DFT results

AgWAsO6 (space group P-31c) by r2SCAN → bulk over shear modulus 3.22, longitudinal sound speed 4.29 km/s, transverse sound speed 2.01 km/s, mean sound speed 2.26 km/s, Debye temperature 290 K, minimum lattice thermal conductivity 0.85 W/(m K)
VNd<sub>7</sub>O<sub>4</sub>Se<sub>8</sub> (space group Pbam) by r2SCAN → mean electron mass 16.00 electron masses
MgGaAlTe3Se (space group P1) by r2SCAN+rVV10 shifted to the HSE06 gap → refractive index at 589 nm (at 22° from b) 2.81, refractive index at 589 nm (nearly perpendicular to the bc plane) 2.84, refractive index at 589 nm (at 47° from c) 2.91
Cu4Ag (space group P4/nmm) by r2SCAN → colour CIELAB (L*) 87, colour CIELAB (a*) 2, colour CIELAB (b*) 6, colour CIELAB (C*) 6
HfKON (space group Pca2<sub>1</sub>) by r2SCAN → mean Bader charge (K) 0.83 e, mean Bader charge (Hf) 2.36 e, mean Bader charge (O) -1.37 e, mean Bader charge (N) -1.82 e
Au<sub>4</sub>Ta (space group I4/mmm) by r2SCAN → volume 17.5 Å³ per atom
AlV<sub>2</sub>Nb (space group P4/mmm) by r2SCAN → reflectance (450 nm) 54 %, reflectance (550 nm) 55 %, reflectance (633 nm) 57 %, reflectance (650 nm) 57 %
HfCuBi (space group Pmma) by r2SCAN+rVV10 → field gradient Vzz (Hf) -21.2 ×10²¹ V/m², field gradient's asymmetry (Hf) 0.55, quadrupole coupling size (Hf) 1724 MHz, highest NQR line (Hf) 358 MHz, field gradient Vzz (Cu) 5.24 ×10²¹ V/m², field gradient's asymmetry (Cu) 0.99